Calculated properties

an O vacancy with added H near the interface of amorphous SiO2 on monolayer MoS2, 1.8 Å into the amorphous SiO2 from interface 1; HSE06+D3(BJ) (remark: one site in one model; shallow levels aren't counted; includes a wider rearrangement of the stack); stable charge with the Fermi level at the VBM of monolayer MoS2: 1 e; stable charge with the Fermi level at the CBM of monolayer MoS2: 0.00 e
H-decorated V_S near the interface of h-BN on 1L MoS2, 1.5 Å into the monolayer MoS2 from interface 1; HSE06+D3(BJ) (remark: one site in one model; the defect moves or rebonds away from this site; includes a wider rearrangement of the stack; not checked against measurements); binding energy (positive if bound) relative to interstitial H 0.5 Å into the h-BN (Fermi level at the VBM of monolayer MoS2): 0.50 eV; binding energy (positive if bound) relative to interstitial H 0.5 Å into the h-BN (Fermi level at mid-gap of monolayer MoS2): 0.87 eV